Within r2SCAN+rVV10, AgSc2O6P [P21/c] is found to have an enthalpy of formation of -2.86 eV atom⁻¹. Within r2SCAN+rVV10, NbSeF2 [P-1] is found to have an enthalpy of formation of -2.40 eV atom⁻¹. InCrO3 [Pnma] was studied in r2SCAN, where its net magnetization equals 0.00 μB per atom. Within HSE06, Ag2YO4 [C2/c] is found to have a calculated direct gap E_g^dir of 1.70 eV.